DFT results

We ran transition-state theory on optB88-vdW//r2SCAN+rVV10 on the reaction Hf(MeCp)2Me(OMe) → Hf(MeCp)2(OMe)* + Me* (Hf(MeCp)2Me(OMe) = methoxo(methyl)bis(methylcyclopentadienyl)hafnium) at a full inhibitor layer of butanethiol (bound by BuSH → C4H9S* + ½ H2; 5.7 per nm²), less one molecule per cell, on clean ruthenium (0001) surface (lateral cell area 1.57 nm², under 10 Pa of gas) (remark: not checked against measurements; a product has no bond to the surface, and might desorb; from a constrained structure, not a true saddle; the product can fall back, so it assumes a further step that takes 1 s; with estimated vibrations) and found that its base-10 logarithm of the per-site net rate in s⁻¹ at 150 °C, assuming no competing reactions is -23.2, its base-10 logarithm of the per-site net rate in s⁻¹ at 250 °C, assuming no competing reactions is -19.7 and its base-10 logarithm of the per-site net rate in s⁻¹ at 350 °C, assuming no competing reactions is -18.6. We ran transition-state theory on rev-vdW-DF2//r2SCAN+rVV10 on the reaction Ta(NMe2)5 → C10H29N5Ta* + H* (by C-H scission; Ta(NMe2)5 = pentakis(dimethylamido)tantalum) at a full inhibitor layer of butanethiol (bound by BuSH → C4H9S* + ½ H2; 6.1 per nm²), less one molecule per cell, on clean copper (111) surface (lateral cell area 1.48 nm², under 10 Pa of gas) (remark: not checked against measurements; a surface atom is drawn up, over an unknown barrier; from a constrained structure, not a true saddle; the final products' energy is unknown; with estimated vibrations) and found that its base-10 logarithm of the per-site net rate in s⁻¹ at 150 °C, assuming no competing reactions is -35.5, its base-10 logarithm of the per-site net rate in s⁻¹ at 250 °C, assuming no competing reactions is -29.1 and its base-10 logarithm of the per-site net rate in s⁻¹ at 350 °C, assuming no competing reactions is -24.7. When the reaction [CH3S]* + MoCl5 → Cl* + [CH3S]MoCl4 at a full inhibitor layer of methanethiol (bound by MeSH + OH* → CH3S* + H2O; 4.5 per nm²) on OH-terminated amorphous Al2O3 (7.2 OH nm⁻²) (lateral cell area 1.11 nm², under 10 Pa of gas) is calculated with transition-state theory on optB88-vdW//r2SCAN+rVV10 (remark: not checked against measurements; from a constrained structure, not a true saddle; one patch of a glass that a learned potential made; the adsorbed product is only the whole precursor, with a bridging ligand; the products lie above the transition state; the slab has a lower form; with estimated vibrations), the base-10 logarithm of the per-site net rate in s⁻¹ at 250 °C, assuming no competing reactions is 4.1, the base-10 logarithm of the per-site net rate in s⁻¹ at 400 °C, assuming no competing reactions is 4.1 and the base-10 logarithm of the per-site net rate in s⁻¹ at 550 °C, assuming no competing reactions is 4.0. We ran transition-state theory on r2SCAN+rVV10 on the reaction MeSH → CH3S* + H* (MeSH = methanethiol) on clean molybdenum (110) surface (lateral cell area 1.12 nm², under 10 Pa of gas) (remark: this method missed its lab check on sticking probabilities; an upper limit; no saddle was found) and found that its base-10 logarithm of the per-site net rate in s⁻¹ at 150 °C, assuming no competing reactions is 4.6, its base-10 logarithm of the per-site net rate in s⁻¹ at 250 °C, assuming no competing reactions is 4.5, its base-10 logarithm of the per-site net rate in s⁻¹ at 350 °C, assuming no competing reactions is 4.5 and its base-10 logarithm of the per-site net rate in s⁻¹ at 450 °C, assuming no competing reactions is 4.5. We ran transition-state theory on optB88-vdW//r2SCAN+rVV10 on the reaction O-H* + Ru(tmm)(CO)3 → O-Ru(CO)3(tmm·H)* (Ru(tmm)(CO)3 = tricarbonyl(trimethylenemethane)ruthenium) at a full inhibitor layer of acetylacetone (enol) (bound by Hacac + OH* → C5H7O2* + H2O; 3.3 per nm²) on amorphous HfO2 with 6.7 OH per nm² (1.19 nm² cell, gas at 10 Pa) (remark: not checked against measurements; a higher saddle may lie on the way; a surface atom is drawn up, over an unknown barrier; an unconfirmed saddle; one patch of a glass that a learned potential made; the product can fall back, so it assumes a further step that takes 1 s; with estimated vibrations) and found that its base-10 logarithm of the per-site net rate in s⁻¹ at 150 °C, assuming no competing reactions is -33.5, its base-10 logarithm of the per-site net rate in s⁻¹ at 250 °C, assuming no competing reactions is -29.9 and its base-10 logarithm of the per-site net rate in s⁻¹ at 350 °C, assuming no competing reactions is -27.4. When the reaction RuO4 → RuO3* + O* at a full inhibitor layer of isopropanol (bound by iPrOH → C3H7O* + ½ H2; 5.0 per nm²), less one molecule per cell, on bare TiN(100) slab (lateral cell area 1.78 nm², under 10 Pa of gas) is calculated with transition-state theory on optB88-vdW//r2SCAN+rVV10 (remark: not checked against measurements; from a constrained structure, not a true saddle; its electronic state is in doubt; other bonds change too; with estimated vibrations), the base-10 logarithm of the per-site net rate in s⁻¹ at 150 °C, assuming no competing reactions is 4.3, the base-10 logarithm of the per-site net rate in s⁻¹ at 250 °C, assuming no competing reactions is 4.3 and the base-10 logarithm of the per-site net rate in s⁻¹ at 350 °C, assuming no competing reactions is 4.2. We ran transition-state theory on HSE06-D3(BJ)//r2SCAN+rVV10 on the reaction Mo(CO)6 → Mo(CO)5* + CO at a full inhibitor layer of acetic acid (bound by AcOH + OH* → C2H3O2* + H2O; 3.4 per nm²) on amorphous SiO2 with 4.1 OH per nm² (1.45 nm² cell, gas at 10 Pa) (remark: not checked against measurements; one patch of a glass that a learned potential made; the slab has a lower form; with estimated vibrations) and found that its base-10 logarithm of the per-site net rate in s⁻¹ at 150 °C, assuming no competing reactions is -10.1, its base-10 logarithm of the per-site net rate in s⁻¹ at 250 °C, assuming no competing reactions is -8.2 and its base-10 logarithm of the per-site net rate in s⁻¹ at 350 °C, assuming no competing reactions is -6.9. We ran transition-state theory on ωB97M-V//r2SCAN+rVV10 on the reaction [C5H7O2]* + Ru(tmm)(CO)3 → [C5H7O2]Ru(tmm)(CO)2* + CO (Ru(tmm)(CO)3 = tricarbonyl(trimethylenemethane)ruthenium) at a full inhibitor layer of acetylacetone (enol) (bound by Hacac + OH* → C5H7O2* + H2O; 3.1 per nm²), less one molecule per cell, on OH-terminated amorphous Ta2O5 (4.7 OH nm⁻²) (lateral cell area 1.27 nm², under 10 Pa of gas) (remark: not checked against measurements; one patch of a glass that a learned potential made; the slab has a lower form; with estimated vibrations) and found that its base-10 logarithm of the per-site net rate in s⁻¹ at 150 °C, assuming no competing reactions is -9.4, its base-10 logarithm of the per-site net rate in s⁻¹ at 250 °C, assuming no competing reactions is -7.6 and its base-10 logarithm of the per-site net rate in s⁻¹ at 350 °C, assuming no competing reactions is -6.3. We ran transition-state theory on rev-vdW-DF2//r2SCAN+rVV10 on the reaction [C2H5O]* + MoCl5 → Cl* + [C2H5O]MoCl4 at a full inhibitor layer of ethanol (bound by EtOH → C2H5O* + ½ H2; 6.7 per nm²) on clean tungsten (110) surface (lateral cell area 1.48 nm², under 10 Pa of gas) (remark: not checked against measurements; a lower path may exist; each molecule is taken to wait as the bound ion; from a constrained structure, not a true saddle; other bonds change too; the adsorbed precursor is ionized, so this holds only at about one per cell; the separated products may be too high; with estimated vibrations) and found that its base-10 logarithm of the per-site net rate in s⁻¹ at 250 °C, assuming no competing reactions is -5.4, its base-10 logarithm of the per-site net rate in s⁻¹ at 400 °C, assuming no competing reactions is -2.9 and its base-10 logarithm of the per-site net rate in s⁻¹ at 550 °C, assuming no competing reactions is -2.6. When the reaction [C2H2O2]H* + RuO4 → [C2H2O2]ORuO2(OH)* at a full inhibitor layer of acetic acid (bound by AcOH + NH2* → C2H3O2* + NH3; 4.3 per nm²), less one molecule per cell, on amorphous Si3N4 with 4.3 NH2 and 4.3 NH per nm² (1.16 nm² cell, gas at 10 Pa) is calculated with transition-state theory on HSE06-D3(BJ)//r2SCAN+rVV10 (remark: not checked against measurements; its edge-sharing tetrahedra may be unusually reactive; its electronic state is in doubt; one patch of a glass that a learned potential made; the slab has a lower form; with estimated vibrations), the base-10 logarithm of the per-site net rate in s⁻¹ at 150 °C, assuming no competing reactions is -7.3, the base-10 logarithm of the per-site net rate in s⁻¹ at 250 °C, assuming no competing reactions is -5.8 and the base-10 logarithm of the per-site net rate in s⁻¹ at 350 °C, assuming no competing reactions is -4.8. We ran transition-state theory on HSE06-D3(BJ)//r2SCAN+rVV10 on the reaction O-H* + MoO2Cl2 → O-MoO2Cl* + HCl at a full inhibitor layer of (dimethylamino)trimethylsilane (bound by SiMe3(NMe2) + H* → SiC3H9* + C2H7N; 3.4 per nm²), less one molecule per cell, on OH/H-terminated Si(100)-(2×1) (one of each per dimer, all OH on the same side of the dimer row) (lateral cell area 1.18 nm², under 10 Pa of gas) (remark: not checked against measurements; an unconfirmed saddle; with estimated vibrations) and found that its base-10 logarithm of the per-site net rate in s⁻¹ at 250 °C, assuming no competing reactions is -0.5, its base-10 logarithm of the per-site net rate in s⁻¹ at 400 °C, assuming no competing reactions is -0.6 and its base-10 logarithm of the per-site net rate in s⁻¹ at 550 °C, assuming no competing reactions is -0.7. We ran transition-state theory on optB88-vdW//r2SCAN+rVV10 on the reaction O-H* + Ru(tmm)(CO)3 → O-Ru(CO)3(tmm·H)* (Ru(tmm)(CO)3 = tricarbonyl(trimethylenemethane)ruthenium) at a full inhibitor layer of butanal (bound by butanal + H* → C4H9O*; 3.0 per nm²), less one molecule per cell, on hydroxylated ZrO2(-111) in the monoclinic phase, with 4.5 bridging OH/nm² (lateral cell area 1.33 nm², under 10 Pa of gas) (remark: not checked against measurements; from a constrained structure, not a true saddle; the product can fall back, so it assumes a further step that takes 1 s; the true top may be higher; with estimated vibrations) and found that its base-10 logarithm of the per-site net rate in s⁻¹ at 150 °C, assuming no competing reactions is -5.2, its base-10 logarithm of the per-site net rate in s⁻¹ at 250 °C, assuming no competing reactions is -6.8 and its base-10 logarithm of the per-site net rate in s⁻¹ at 350 °C, assuming no competing reactions is -7.8. We ran transition-state theory on optB88-vdW//r2SCAN+rVV10 on the reaction O-H* + Ru(acac)2(CO)2 → O-Ru(acac)(CO)2* + Hacac (Ru(acac)2(CO)2 = bis(acetylacetonato)dicarbonylruthenium) on amorphous WO3 with 4.1 OH/nm² (model of the native oxide on W) (lateral cell area 1.46 nm², under 10 Pa of gas) (remark: r2SCAN+rVV10 missed its lab check on sticking probabilities; a higher saddle may lie on the way; one patch of a glass that a learned potential made; the saddle covers only part of the step) and found that its base-10 logarithm of the per-site net rate in s⁻¹ at 150 °C, assuming no competing reactions is 1.4, its base-10 logarithm of the per-site net rate in s⁻¹ at 250 °C, assuming no competing reactions is 1.1, its base-10 logarithm of the per-site net rate in s⁻¹ at 350 °C, assuming no competing reactions is 0.4 and its base-10 logarithm of the per-site net rate in s⁻¹ at 450 °C, assuming no competing reactions is -0.1.